Calculated properties

Formula, Space group, Functional, V/N [Å^3/atom]
NaAlS₂, R-3m, PBEsol, 17.7